* ordered MgS0.5Se0.5 (R3m, no. 160): PBEsol shear modulus (Hill average) 16.58 GPa, Young's modulus (Hill average) 45.02 GPa, elastic constant C11 80.85 GPa, elastic constant C12 41.20 GPa, elastic constant C13 35.81 GPa
* Nb2WMo (Pmm2): MACE-MPA-0 (machine-learned potential) shear modulus (Hill average) 80.73 GPa, Young's modulus (Hill average) 219.4 GPa
* Sr2VSbO6 (P4/mmm, no. 123): PET-OMat-S (machine-learned potential) shear modulus (Hill average) 66.11 GPa, Young's modulus (Hill average) 172.0 GPa, elastic constant C11 248.7 GPa, elastic constant C12 97.42 GPa, elastic constant C13 75.29 GPa, elastic constant C33 304.6 GPa
* CuScSn2O6 (R3, no. 146): MACE-MPA-0 (machine-learned potential) shear modulus (Hill average) 56.07 GPa, Young's modulus (Hill average) 147.2 GPa, elastic constant C11 251.7 GPa, elastic constant C12 128.2 GPa, elastic constant C13 77.22 GPa, elastic constant C33 161.8 GPa
* fluorite-type AuIn2: SevenNet-0 (machine-learned potential) shear modulus (Hill average) 8.59 GPa, Young's modulus (Hill average) 24.29 GPa, elastic constant C11 59.67 GPa, elastic constant C12 40.32 GPa, elastic constant C44 7.94 GPa, Poisson's ratio (Hill average) 0.413
* FePd2Pt (Pmmm, no. 47): EAM (force field) shear modulus (Hill average) 64.44 GPa, Young's modulus (Hill average) 176.6 GPa, Poisson's ratio (Hill average) 0.370, longitudinal speed of sound in a polycrystal 4.744 km/s, transverse speed of sound in a polycrystal 2.152 km/s, elastic Debye temperature 300.9 K
* ordered Zr0.5Hf0.5Mo2N3 (P-3m1, no. 164): SevenNet-0 (machine-learned potential) shear modulus (Hill average) 109.7 GPa, Young's modulus (Hill average) 299.3 GPa, elastic constant C11 456.7 GPa, elastic constant C12 261.0 GPa, elastic constant C13 301.0 GPa, elastic constant C33 794.6 GPa
* GaAl2N2As (Imm2, no. 44): PET-OMat-S (machine-learned potential) shear modulus (Hill average) 72.91 GPa, Young's modulus (Hill average) 182.8 GPa, Poisson's ratio (Hill average) 0.253, Vickers hardness (empirical estimate) 11.01 GPa, longitudinal speed of sound in a polycrystal 7.039 km/s, transverse speed of sound in a polycrystal 4.046 km/s
* Sb3InS3Se3 (R3m, no. 160): PET-OMAD-S+D3(BJ) (machine-learned potential) shear modulus (Hill average) 21.46 GPa, Young's modulus (Hill average) 55.92 GPa, elastic constant C11 82.89 GPa, elastic constant C12 35.94 GPa, elastic constant C13 34.03 GPa, elastic constant C33 58.57 GPa
* Li2NbBiO6 (R3): SevenNet-0 (machine-learned potential) shear modulus (Hill average) 23.31 GPa, Young's modulus (Hill average) 62.34 GPa, elastic constant C11 143.8 GPa, elastic constant C12 72.62 GPa, elastic constant C13 21.64 GPa, elastic constant C33 90.57 GPa
* KSc2AgSe4 (P2/m, no. 10): PET-MAD-S 1.6 (machine-learned potential) shear modulus (Hill average) 19.70 GPa, Young's modulus (Hill average) 51.96 GPa
* Ba2BiVO6 (P4/mmm, no. 123): CHGNet 0.3.0 (machine-learned potential) shear modulus (Hill average) 50.83 GPa, Young's modulus (Hill average) 131.3 GPa, elastic constant C11 215.8 GPa, elastic constant C12 69.78 GPa, elastic constant C13 45.50 GPa, elastic constant C33 194.8 GPa
* MgCdZnO3 (P3m1, no. 156): MACE-MPA-0 (machine-learned potential) shear modulus (Hill average) 27.38 GPa, Young's modulus (Hill average) 75.53 GPa, elastic constant C11 142.6 GPa, elastic constant C12 79.53 GPa, elastic constant C13 82.19 GPa, elastic constant C33 168.5 GPa
* H2CdO2 (Cm, no. 8): SevenNet-0+D3(BJ) (machine-learned potential) shear modulus (Hill average) 20.94 GPa, Young's modulus (Hill average) 56.30 GPa, energy relative to the P-3m1 structure -22.94 meV/atom
* InBSb2 (R3m): PET-MAD-S 1.6 (machine-learned potential) shear modulus (Hill average) 28.34 GPa, Young's modulus (Hill average) 72.16 GPa, elastic constant C11 78.53 GPa, elastic constant C12 24.89 GPa, elastic constant C13 39.56 GPa, elastic constant C33 136.5 GPa
* ordered Sn0.5Ge0.3Si0.2 (Cm, no. 8): GFN1-xTB (tight binding) shear modulus (Hill average) 23.92 GPa, Young's modulus (Hill average) 64.18 GPa
* ordered Mg0.25Zn0.75Se (Pm-3m, no. 221): LDA shear modulus (Hill average) 40.63 GPa, Young's modulus (Hill average) 104.9 GPa, elastic constant C11 143.7 GPa, elastic constant C12 53.80 GPa, elastic constant C44 37.99 GPa, Poisson's ratio (Hill average) 0.291
* InScZnO4 (R3m, no. 160): MACE-MPA-0 (machine-learned potential) shear modulus (Hill average) 50.08 GPa, Young's modulus (Hill average) 133.7 GPa, elastic constant C11 218.7 GPa, elastic constant C12 130.9 GPa, elastic constant C13 79.53 GPa, elastic constant C33 204.6 GPa
* Sn4Se3S (Pm-3m): r2SCAN shear modulus (Hill average) 31.34 GPa, Young's modulus (Hill average) 79.36 GPa, elastic constant C11 139.0 GPa, elastic constant C12 15.27 GPa, elastic constant C44 19.14 GPa, Poisson's ratio (Hill average) 0.266
* B2 MnAu: PET-OMat-S (machine-learned potential) shear modulus (Hill average) 27.66 GPa, Young's modulus (Hill average) 76.23 GPa, Poisson's ratio (Hill average) 0.378
* FeNiB (Cm, no. 8): MACE-MPA-0 (machine-learned potential) shear modulus (Hill average) 113.5 GPa, Young's modulus (Hill average) 291.8 GPa
* Be5Pt (F-43m, no. 216): PBEsol shear modulus (Hill average) 168.3 GPa, Young's modulus (Hill average) 381.9 GPa, elastic constant C11 410.5 GPa, elastic constant C12 56.09 GPa, elastic constant C44 162.6 GPa
* Ru3Fe3S8 (R-3m, no. 166): MACE-MPA-0 (machine-learned potential) shear modulus (Hill average) 33.45 GPa, Young's modulus (Hill average) 91.09 GPa, elastic constant C11 132.4 GPa, elastic constant C12 76.39 GPa, elastic constant C13 107.7 GPa, elastic constant C33 188.2 GPa
* ordered CuAl0.5Ga0.5O2 (P312, no. 149): SevenNet-l3i5 (machine-learned potential) shear modulus (Hill average) 62.61 GPa, Young's modulus (Hill average) 166.0 GPa, highest zone-centre vibration of the computed cell 738.9 cm⁻¹, energy relative to the P-3m1 order -5.110 meV/atom